Simulation summary

compound & system & theory & remark & result \\
\hline
the reaction Ir(acac)2* + O* → Ir(CH3C(O)CC(CH3)O)(acac)* + OH* on Ir(211) & acac: acetylacetonate & harmonic transition-state theory on optB88-vdW//rev-vdW-DF2 & the same calculation in rev-vdW-DF2 missed its lab check on barriers; the barrier may be too low, as DFT didn't follow the whole path; the barrier may be far too high, as the path may not begin at the reactant's lowest pose & log10 of the forward rate constant in s⁻¹ (200 °C, per site at unit coverages) -9.1; log10 of the forward rate constant in s⁻¹ (300 °C, per site at unit coverages) -5.3; log10 of the forward rate constant in s⁻¹ (400 °C, per site at unit coverages) -2.6; log10 of the backward rate constant in s⁻¹ (300 °C, per site at unit coverages) -9.0 \\
hexafluorobutadiene adsorbed on α-cristobalite SiO2(101) with 2.4 OSiMe3 and 2.4 OH per nm² & 0.61 intact molecules per nm² & ωB97M-V//r2SCAN+rVV10 & not checked against measurements; one of several forms of this termination; at best metastable, as a reacted form is lower in r2SCAN+rVV10 & adsorption energy (negative if bound) -0.53 eV \\